Computed values

Calculations on monoclinic Ca₂ZrTiO₆ [#11] with r2SCAN yield a mass per unit volume of 4.35 g/cm3, an energy above the convex hull of competing phases of 24 meV/atom and a cohesive energy (E_coh) of 6.66 eV atom⁻¹.
With rev-vdW-DF2, we obtain for monoclinic LaAsOS₂ [#14] a formation energy from the elements of -1.78 eV atom⁻¹.
With HSE06, we obtain for sinoite (disilicon dinitride oxide) a net magnetization of 0.00 μB/atom.
With r2SCAN, we obtain for orthorhombic silicon monoselenide [#36] a formation energy from the elements of -0.34 eV atom⁻¹.